Calculated properties

According to r²SCAN, Ba2Fe2O5 in Ama2 has a D_calc of 5.78 g/cc and a cohesive energy of 5.39 eV per atom.
According to r2SCAN+rVV10, Zn2SbAs3 in P21/c (no spin) has a D_calc of 5.33 g/cc and a cohesive energy of 2.73 eV per atom.
At the r2SCAN+rVV10 level, Sn3O5Te in P-1, no. 2 shows a D_calc of 6.48 g/cc, a decomposition energy ΔE_d (compound minus competing phases) of 34 meV/atom, a cohesive energy of 4.64 eV per atom and a N(E_F) of 0.04 per eV per atom.
According to GGA-PBEsol, manganese carbide (Mn2C) in Pnnm, no. 58 has a D_calc of 7.41 g/cc, a decomposition energy ΔE_d (compound minus competing phases) of 84 meV/atom and a N(E_F) of 1.12 per eV per atom.
According to r2SCAN+rVV10, CuPCl in Cmcm, no. 63 has a D_calc of 3.76 g/cc, a cohesive energy of 3.46 eV per atom and a N(E_F) of 0.482 per eV per atom.
According to r2SCAN+rVV10, CoMn2Br6 in Pnnm has a D_calc of 4.81 g/cc, a decomposition energy ΔE_d (compound minus competing phases) of 49 meV/atom and a cohesive energy of 3.28 eV per atom.
According to r2SCAN+rVV10, magnesium selenide (MgSe3) in P-1, no. 2 (non-spin-polarized) has a D_calc of 4.57 g/cc and a cohesive energy of 3.11 eV per atom.
At the r2SCAN+rVV10 level, thallium iron telluride (TlFeTe2) in Fdd2, no. 43 shows a D_calc of 6.94 g/cc, a decomposition energy ΔE_d (compound minus competing phases) of 19 meV/atom and a cohesive energy of 3.25 eV per atom.
According to r²SCAN, Zr2GaC in P63/mmc has a D_calc of 6.44 g/cc, a decomposition energy ΔE_d (compound minus competing phases) of 38 meV/atom, a cohesive energy of 6.28 eV per atom and a N(E_F) of 0.30 per eV per atom.
At the r²SCAN level, the Y-Fe-Sn compound Y2FeSn4 in Amm2, no. 38 shows a D_calc of 6.87 g/cc, a decomposition energy ΔE_d (compound minus competing phases) of 116 meV/atom, a cohesive energy of 4.14 eV per atom and a N(E_F) of 0.43 per eV per atom.
According to r²SCAN, ScHf3N5 in P21/m has a D_calc of 10.22 g/cc, a decomposition energy ΔE_d (compound minus competing phases) of 83 meV/atom and a cohesive energy of 7.09 eV per atom.
At the r2SCAN+rVV10 level, VSb2Se7 in P-1, no. 2 shows a D_calc of 5.32 g/cc, a decomposition energy ΔE_d (compound minus competing phases) of 86 meV/atom and a cohesive energy of 3.26 eV per atom.
At the r²SCAN level, barium copper cobalt nitride (Ba2CuCoN2) in P2/c, no. 13 shows a D_calc of 5.69 g/cc, a decomposition energy ΔE_d (compound minus competing phases) of -8 meV/atom and a cohesive energy of 4.24 eV per atom.
According to r2SCAN+rVV10, zinc indium tin oxide (ZnIn2SnO6) in Pna21, no. 33 has a D_calc of 6.87 g/cc, a decomposition energy ΔE_d (compound minus competing phases) of 16 meV/atom and a cohesive energy of 4.61 eV per atom.
According to r²SCAN, Lu5B9O21 in P2/c, no. 13 has a D_calc of 6.81 g/cc, a decomposition energy ΔE_d (compound minus competing phases) of 50 meV/atom and a cohesive energy of 6.94 eV per atom.
At the r²SCAN level, LiMgNbO4 in P4122 shows a D_calc of 4.00 g/cc, a decomposition energy ΔE_d (compound minus competing phases) of 17 meV/atom and a cohesive energy of 5.85 eV per atom.
According to r2SCAN+rVV10, AgTaSb2Te6 in P-1, no. 2 has a D_calc of 7.21 g/cc, a decomposition energy ΔE_d (compound minus competing phases) of 32 meV/atom, a cohesive energy of 3.39 eV per atom and a N(E_F) of 0.38 per eV per atom.
According to r²SCAN, MnPt in P4/mmm has a D_calc of 14.13 g/cc, a decomposition energy ΔE_d (compound minus competing phases) of -172 meV/atom, a cohesive energy of 5.21 eV per atom and a N(E_F) of 0.09 per eV per atom.
According to r2SCAN+rVV10, NiVTeS3 in P4mm, no. 99 has a D_calc of 5.09 g/cc, a decomposition energy ΔE_d (compound minus competing phases) of 316 meV/atom, a cohesive energy of 4.01 eV per atom and a N(E_F) of 0.32 per eV per atom.
According to rev-vdW-DF2, S in P3221, no. 154 has a D_calc of 2.25 g/cc and a decomposition energy ΔE_d (compound minus competing phases) of 17 meV/atom. Measurements on S (S8 molecular solid, Fddd) find a density of 2.07 g/cm³ (298 K).
At the r²SCAN level, Mg3RuO5 in Cmme shows a D_calc of 4.45 g/cc, a decomposition energy ΔE_d (compound minus competing phases) of 38 meV/atom and a cohesive energy of 5.19 eV per atom.
At the r²SCAN level, the Y-Pt-Al compound Y2PtAl in Amm2, no. 38 shows a D_calc of 7.08 g/cc, a cohesive energy of 5.27 eV per atom and a N(E_F) of 1.05 per eV per atom.
At the r²SCAN level, hafnium aluminum silicide (HfAl3Si) in Cmcm, no. 63 shows a D_calc of 5.87 g/cc, a decomposition energy ΔE_d (compound minus competing phases) of 152 meV/atom, a cohesive energy of 4.56 eV per atom and a N(E_F) of 0.57 per eV per atom.
According to r2SCAN+rVV10, AsTeF in P2, no. 3 has a D_calc of 5.40 g/cc, a decomposition energy ΔE_d (compound minus competing phases) of 17 meV/atom and a cohesive energy of 3.16 eV per atom.
According to r²SCAN, the Pt-Zn compound PtZn2 in P-6m2, no. 187 (non-spin-polarized) has a D_calc of 12.35 g/cc, a cohesive energy of 3.27 eV per atom and a N(E_F) of 0.238 per eV per atom.
According to r²SCAN, copper indium tungsten oxide (CuIn2WO4) in R3, no. 146 has a D_calc of 7.85 g/cc, a decomposition energy ΔE_d (compound minus competing phases) of 104 meV/atom, a cohesive energy of 4.98 eV per atom and a N(E_F) of 0.20 per eV per atom.
According to r2SCAN+rVV10, aluminum bismuth phosphide (Al2BiP) in I-42d, no. 122 has a D_calc of 4.81 g/cc, a decomposition energy ΔE_d (compound minus competing phases) of 66 meV/atom and a cohesive energy of 3.69 eV per atom.
According to LAK, radium bismuth oxide (RaBiO3) in R-3, no. 148 has a D_calc of 9.07 g/cc.
At the r2SCAN+rVV10 level, ZrMo2O7 in Cmmm shows a D_calc of 5.10 g/cc, a decomposition energy ΔE_d (compound minus competing phases) of 222 meV/atom, a cohesive energy of 6.20 eV per atom and a N(E_F) of 0.24 per eV per atom.
At the r2SCAN+rVV10 level, Au5SbS4 in P-1 shows a D_calc of 8.94 g/cc, a decomposition energy ΔE_d (compound minus competing phases) of 49 meV/atom and a cohesive energy of 3.49 eV per atom.
According to r²SCAN, TaPt2 in Cmcm has a D_calc of 19.94 g/cc, a cohesive energy of 7.12 eV per atom and a N(E_F) of 0.426 per eV per atom.
According to r2SCAN+rVV10, cobalt manganese selenide (CoMnSe3) in Pmn21, no. 31 has a D_calc of 6.45 g/cc, a decomposition energy ΔE_d (compound minus competing phases) of 38 meV/atom, a cohesive energy of 3.86 eV per atom and a N(E_F) of 0.19 per eV per atom.